Simulation summary

| Crystal | Case | Theory | Remark | Half the slab's total excess 2D stress along the 7.14 Å lattice vector (tensile positive) [N/m] | Excess stress per surface transverse to the 7.14 Å cell edge (positive values tensile) [N/m] | abs. excess shear stress (per face, along the 7.14 Å cell axis) [N/m] |
|---|---|---|---|---|---|---|
| free-standing (111) slab of polar orthorhombic (Pca21) Hf<sub>0.5</sub>Zr<sub>0.5</sub>O<sub>2</sub> with 5 cation layers | polar c axis, alternating Hf and Zr planes, 1×2 supercell, 1 OH⁻ adsorbed on the positive surface and 1 H⁺ on the negative surface per 91 Å² cell | r²SCAN+rVV10 | not checked against measurements; includes the effect of the field from its faces' net charge | 4.33 | 3.23 | 0.20 |